Computed values

Within r²SCAN, an In atom (bonded to 6 O; 3.43 Å from the defect) at interstitial H (charge -1; as H on metal; nearest metals Ga at 1.8 Å, In at 2.0 Å, Zn at 2.3 Å, Ga at 2.9 Å and In at 3.2 Å) in a-InGaZnO4 (remark: such values missed their lab check, which had only other elements; a learned potential made the glass; usually not the lowest form at this charge; includes a lasting rearrangement of the glass) is found to have a quadrupole coupling C_Q of ¹¹⁵In of 118 MHz and a field-gradient asymmetry η of 0.59.